Computed values

baddeleyite-type HfO2, pair made of a F substitutional on O and a N substitutional on O (F_O–N_O), charge +1, spin 1/2, on the O site with 3 Hf at a mean 2.08 Å and the O site with 3 Hf at a mean 2.08 Å, about C1 symmetry, nucleus: Hf with 6 O at 2.03 to 2.24 Å and 1 N at 2.18 Å, 2.18 Å from the atom with the most spin by HSE06 (remark: this charge is never the stable one; the isotropic part lacks core polarization) -> ¹⁷⁷Hf isotropic hyperfine parameter a_iso -19.3 MHz, axial hyperfine constant b of hafnium-177 with A∥ = a + 2b -0.55 MHz